| Formula | Symmetry | Case | Functional | Remark | Result |
|---|---|---|---|---|---|
| interstitial H at the (110) twin boundary in MnP-type NiSi | - | one solute atom per 0.68 nm² | r²SCAN | not checked against measurements; the fracture surfaces are metastable | ΔW_sep per solute atom (Rice-Wang), solute at the most stable site of either fracture surface, negative for embrittlement -1.39 eV; W_sep(segregated) − W_sep(clean), solute at the lowest-energy site on either fracture surface -0.33 J m-2; energy to transfer the solute from an interstitial site in bulk NiSi to its most stable site on either fracture surface -1.45 eV |
| H-terminated Si(100)-(2×1), one H per surface dimer atom | - | reaction AsH3 → AsH2* + H* (opening one of the surface's Si-Si bonds), 1.18 nm² supercell, gas pressure 10 Pa | transition-state theory on rev-vdW-DF2//r2SCAN+rVV10 | this method missed its lab check on sticking probabilities | log10 of the net turnover frequency in s⁻¹ at 150 °C, neglecting competing reactions -17.2; log10 of the net turnover frequency in s⁻¹ at 250 °C, neglecting competing reactions -13.7; log10 of the net turnover frequency in s⁻¹ at 350 °C, neglecting competing reactions -11.3; log10 of the net turnover frequency in s⁻¹ at 450 °C, neglecting competing reactions -9.5 |
| cubic boron phosphide | - | P-site O, 1 × 10²⁰ cm⁻³ neutral defects, each with 1 unpaired spin | HSE06 (partly with r2SCAN force constants) + T-matrix and Boltzmann transport | the same calculation in r2SCAN missed its lab check; leaves out scattering by the defect's spin or reorientation; from a small supercell, whose images affect the defect strongly | 200 K lattice thermal conductivity 415 W/(m·K); 400 K lattice thermal conductivity 197 W/(m·K); 600 K lattice thermal conductivity 138 W/(m·K) |
| amorphous Al2O3 with 7.2 OH per nm² | - | reaction Mo(CO)6 → Mo(CO)5* + CO at a full inhibitor layer of benzotriazole (bound by benzotriazole + OH* → C6H4N3* + H2O; 3.6 per nm²), less one molecule per cell,, 1.11 nm² cell, gas at 10 Pa | transition-state theory on ωB97M-V//r2SCAN+rVV10 | not checked against measurements; one patch of a glass that a learned potential made; the slab has a lower form; with estimated vibrations | log10 of the net turnover frequency in s⁻¹ at 150 °C, neglecting competing reactions -7.2; log10 of the net turnover frequency in s⁻¹ at 250 °C, neglecting competing reactions -5.9; log10 of the net turnover frequency in s⁻¹ at 350 °C, neglecting competing reactions -5.1 |
| bare (101) surface of anatase TiO2 | - | ordered monolayer of the thiol C12H23F3S (R-SH → RS* + H*, R = 12,12,12-trifluorododecyl, H* on a surface anion), molecules packed at 3.88 per nm², 3 to a cell | BEEF-vdW on rev-vdW-DF2 geometries | this kind of calculation missed its lab check; such changes were mostly too negative; protons moved, so the layer isn't quite the equation's product | vacuum level shift ΔE_vac on coating, excluding band bending 0.32 eV |
| TaN(001)/a-HfO2/TaN(001) stack with 4.8 extra O atoms per nm² | - | Ta atom (bonded to 5 N at 2.17 to 2.27 Å and 1 Ta at 2.85 Å; 2.1 Å from the defect's centre; 4.5 Å into the electrode from the electrode's outer plane) at an N vacancy (4.4 Å into the electrode from the electrode's outer plane) in a stack | r2SCAN ΔSCF | atoms' shifts narrowly missed their lab check; one small model of the interface; the stack has a lower, rebuilt form | defect-induced shift in the Ta 4f binding energy of the same atom -0.57 eV |
| elementary step Mo(NH3)Br2* → MoBr2* + NH3* on the Mo/N termination of β-Mo2N(001) | - | - | rev-vdW-DF2 | this method puts whole depositions too far uphill; the program warned about an electronic state | reaction energy relative to isolated adsorbed species, without coadsorbate interactions -0.02 eV |
| step from Si3H8* + Br* to SiH3SiH2SiH2* + HBr* on the C49-TiSi2(021) slab terminated by silicon (axes chosen so that b > c > a) | - | - | harmonic transition-state theory on rev-vdW-DF2 | this method missed its lab check on barriers | log₁₀(k_−1/s⁻¹), reverse step, per site with θ = 1 for each reacting adsorbate, T = 300 °C 10.7 |
| monoclinic zirconium dioxide | P21/c | C-C pair (C_O–C_O), defect charge -2, O_4c and O_3c sites, C1 point symmetry | r²SCAN | - | d(C–C) at the defect 1.518 Å; net spin magnetic moment 0 Bohr magnetons |
| the second intermediate in the aqueous cleavage of the Si-O bond of Si(OH)3-OSi(OH)3 (a cluster model of SiO2) by HF with H3O⁺ | - | 3 further explicit waters, etchant at 1 mol/L, its parts already together, associative path; at this point: adduct | B3LYP-D4/C-PCM | - | Si-O bond distance (bond to the leaving group) 1.701 Å; Si–F bond distance (new bond) 1.728 Å; bond angle between the newly attached and departing groups 177 ° |
| amorphous HfO2 surface bearing 6.7 OH groups per nm² | - | reaction HfCl4 → HfCl3* + Cl* at a full inhibitor layer of butylamine (bound by BuNH2 + OH* → C4H10N* + H2O; 4.2 per nm²), less one molecule per cell,, 1.19 nm² supercell, gas pressure 10 Pa | transition-state theory on optB88-vdW//r2SCAN+rVV10 | not checked against measurements; an unconfirmed saddle; one patch of a glass that a learned potential made; the product can fall back, so it assumes a further step that takes 1 s; with estimated vibrations | log10 of the net turnover frequency in s⁻¹ at 150 °C, neglecting competing reactions -3.8; log10 of the net turnover frequency in s⁻¹ at 250 °C, neglecting competing reactions -3.1; log10 of the net turnover frequency in s⁻¹ at 350 °C, neglecting competing reactions -2.6 |
| H* on Rh(111) at an acac* precoverage of 1.9 nm⁻² | - | 1.57 nm² cell, acac: acetylacetonate | r2SCAN+rVV10//rev-vdW-DF2 | the same calculation in rev-vdW-DF2 missed its lab check on clean surfaces; the slab's lower magnetic state isn't used; the clean surface's cell may differ in width | change in E_ads with respect to the pristine surface (positive = less strongly bound) 0.12 eV |
| electron-induced heterolytic cleavage OsOCl2 → OsOCl⁺ + Cl⁻ in the gas phase | - | - | r2SCAN-D4//ωB97X-D3(BJ) | not checked against measurements; a ground state's spin is unsure | thermodynamic threshold (T = 0 K) 9.42 eV |
| dissociation of adsorbed SiCH2CHCH2 into adsorbed CH2CHCH2 and an adsorbed Si atom on Ni-terminated δ-Ni2Si(100) (axes b < a < c) | - | - | RPBE//rev-vdW-DF2 | not checked against measurements; the surface itself rearranges | reaction energy relative to isolated adsorbed species, without coadsorbate interactions 0.08 eV |
| reaction MoCl4* + B* → MoCl3* + BCl* on the Mo(321) surface | - | - | r2SCAN+rVV10//rev-vdW-DF2 | the same calculation in rev-vdW-DF2 missed its lab check; a lower path, on which other bonds change too, may exist; a reactant or product has no intact minimum | activation energy E_a (reference: reactants adsorbed separately) 1.15 eV |
| one Mo atom on free-standing monolayer 1T-PtSe2 with two Se vacancies, one in each face and as close as they can be | - | where it lands | r2SCAN+rVV10 | this method missed its lab check | perpendicular distance from the mid-plane of the sheet 1.25 Å |